First-principles data

Calculations on rocksalt carborundum (Fm-3m, No. 225) with MS-B86bl yield a formation energy of 0.5 eV atom⁻¹. In experiments on SiC (cubic, beta, F-43m), the formation enthalpy is -0.338 eV/atom (298.15 K).

Calculations on FeCoPBr (Pmm2, No. 25) with rev-vdW-DF2 yield a formation energy of -0.1 eV atom⁻¹.

With r2SCAN meta-GGA, we obtain for DyCu₂Si₂ (I4/mmm, No. 139) (remark: doubtful: it includes the strain energy of another functional's geometry) a formation energy of -0.6 eV atom⁻¹.

With HSE06+D3(BJ), we obtain for CTe₂ (carbon ditelluride) (P4₂/mnm, No. 136) a formation energy of 1.3 eV atom⁻¹.

With AM05, we obtain for Zr₂Ir₂SnAl (P-6m2, No. 187) a formation energy of -0.7 eV atom⁻¹.

Calculations on V₂CoMg (F-43m, No. 216) with DFT-LDA (remark: doubtful: it includes the strain energy of another functional's geometry) yield a formation energy of 0.3 eV atom⁻¹.

Calculations on Pt₃Ir₂Al (Cmmm, No. 65) with r2SCAN meta-GGA yield a formation energy of -0.3 eV atom⁻¹.

Calculations on MoPt4 (I4/mmm) with PBEsol+D3(BJ)-ATM yield a formation energy of -0.2 eV atom⁻¹.